First-principles data

formula & space group & theory & result \\
\hline
Ti5NbSn3 & P63/mcm & r²SCAN & minimum titanium–tin bond distance d$_{min}$ 2.74 angstrom; smallest niobium–niobium separation d$_{min}$ 2.81 angstrom; smallest titanium–titanium separation d$_{min}$ 2.81 angstrom \\
MnScCr2Se6 & R3 & r²SCAN & bulk modulus K 74 GPa \\
Ba$_{2}$CeUS$_{6}$ & P2$_{1}$/c & HSE06 & computed smallest direct gap 2.27 eV \\
IrPdGe2 & Pmn21 & r²SCAN & number of electrons in occupied 4p states per Ge atom 2.7; germanium 4p band centre (filled states only, Fermi level at zero) -4.17 eV \\
CrP4O11 & P21/c & HSE06 & computed smallest direct gap 3.98 eV \\
trimagnesium diphosphide & P$\bar{3}$m1 & r²SCAN & pressure derivative of the band gap -19.9 meV/GPa; computed volume deformation potential of the band gap a$_{V}$ 1.29 eV; computed V(∂E$_{g}$^dir/∂V) -5.35 eV; B 65.1 GPa \\
Cu$_{2}$(AsO$_{4}$)Cl & P2$_{1}$/m & r2SCAN+U & electric field gradient V$_{zz}$ at As -5.34 ×10²¹ V/m²; As-site field-gradient asymmetry parameter 0.03; size of the As NMR quadrupolar coupling C$_{Q}$ 40.2 MHz; highest nuclear quadrupole resonance frequency of arsenic 20.1 MHz; electric field gradient V$_{zz}$ at Cl -7.14 ×10²¹ V/m²; Cl-site field-gradient asymmetry parameter 0.63 \\
RhSbF$_{6}$ & Fm$\bar{3}$m & r²SCAN & shear modulus G 33.2 GPa; E 89.0 GPa; Poisson's ratio 0.34; density ρ 3.96 g/cm3; B 93.6 GPa; A$_{U}$ 9.4 \\
RaSrMgP$_{2}$ & Cmc2$_{1}$ & HSE06 & computed band gap 1.59 eV \\
Ba$_{2}$ScRhO$_{6}$ & Fm$\bar{3}$m & r²SCAN & volume-specific absorption cross-section σ$_{abs}$/V of a small sphere in H₂O (400–700 nm) 9.8 μm²/μm³; volume-specific absorption cross-section σ$_{abs}$/V of a small sphere in H₂O (700–1350 nm) 4.9 μm²/μm³ \\
AgCrS2 & R-3m & r²SCAN & number of electrons in occupied 4d states per Ag atom 9.8; Ag 4d-band center vs. VBM (occupied states) -3.77 eV; number of electrons in occupied 3d states per Cr atom 4.7; Cr 3d-band center vs. VBM (occupied states) -2.16 eV; number of electrons in occupied 3p states per S atom 4.7; S 3p-band center vs. VBM (occupied states) -3.12 eV \\
VAuGa & P4/nmm & r²SCAN & size of the Ga NMR quadrupolar coupling C$_{Q}$ 11.5 MHz; highest nuclear quadrupole resonance frequency of gallium 5.74 MHz \\
Y$_{6}$Si$_{2}$AsTe$_{3}$ & C2/m & r2SCAN+rVV10 & real relative permittivity (n² − k²) at 633 nm 6.9; absorptive part ε$_{2}$ of the complex permittivity for 633 nm light 9.9 \\
Sr$_{2}$RhIrN$_{2}$ & Pmmm & r²SCAN & shear modulus G 53.9 GPa; E 140 GPa; Poisson's ratio 0.29; density ρ 7.45 g/cm3; B 99.6 GPa; A$_{U}$ 3.0 \\
iron distannide & Fm$\bar{3}$m & r²SCAN & g(E$_{F}$) 0.50 per eV per atom \\
Ti$_{4}$GePN$_{2}$ & P$\bar{6}$m2 & r²SCAN & ΔE$_{f}$ -1.43 eV per atom \\